Computed values

We ran PBEsol on the (101) Au4GeMg5 surface (P4/mmm) (9.5 Å thick film) (remark: doubtful) and found that its D(E) averaged from about 0.2 eV below to about 0.2 eV above EF is 0.321 states/eV per atom. When Ag3In4Sn (P3m1) is calculated with mBEEF (remark: doubtful), the D(E) averaged from about 0.4 eV below to about 0.4 eV above EF is 0.357 states/eV per atom.